C$_{9}$H$_{9}$BrO$_{3}$ (P2$_{1}$) was studied in r2SCAN + spin-orbit coupling, where its magnitude of the valence-band spin splitting equals 0.00 meV and its spin-orbit-induced spin splitting in the conduction band equals 0.00 meV.